PtNi$_2$CuAl$_6$ in P3m1, Si substitutional on Al (next to 6 Ni), sublattice concentration 1/18 by LDA -> density of states within about 0.4 eV of the Fermi energy 0.213 states/eV per atom
B20 nickel monosilicide, neutral Ni vacancy, cell size N$_{atoms}$ = 32 by PBE -> density of states within about 0.4 eV of the Fermi energy 0.395 states/eV per atom
pyrite iridium(IV) selenide by SCAN -> density of states within about 0.4 eV of the Fermi energy 0.693 states/eV per atom
NbSiC$_2$ in R3m, Al substitutional on Si, with 14.3% aluminum by PBEsol -> density of states within about 0.4 eV of the Fermi energy 0.373 states/eV per atom
In$_2$GaSb$_3$ in P3m1, Pb substitutional on In (site 1 of 2), sublattice concentration 1/8 by PBE -> density of states within about 0.4 eV of the Fermi energy 0.131 states/eV per atom
Ti$_2$CSn MAX phase in P6$_3$/mmc, neutral Sn vacancy, cell size N$_{atoms}$ = 32 by r2SCAN+rVV10 -> density of states within about 0.4 eV of the Fermi energy 0.528 states/eV per atom
In2AlAsSb2 in P3m1, Sn substituting for Al, 1 in 4 by r²SCAN -> density of states within about 0.4 eV of the Fermi energy 0.098 states/eV per atom
orthorhombic nickel monogermanide(010), 3.5 Å slab by PBE -> density of states within about 0.4 eV of the Fermi energy 0.652 states/eV per atom